Calculated properties

1. triclinic CuS4TaTc2 (space group P-1): r²SCAN V/N 17.1 Å^3/atom
2. orthorhombic GaGe2LuNi (space group Cmmm): r²SCAN V/N 17.4 Å^3/atom
3. AcPt2Pb2 (space group P4/nmm): r²SCAN net spin moment 0.00 Bohr magnetons per atom
4. cubic Al2FeNi (space group Fm-3m): r²SCAN net spin moment 0.00 Bohr magnetons per atom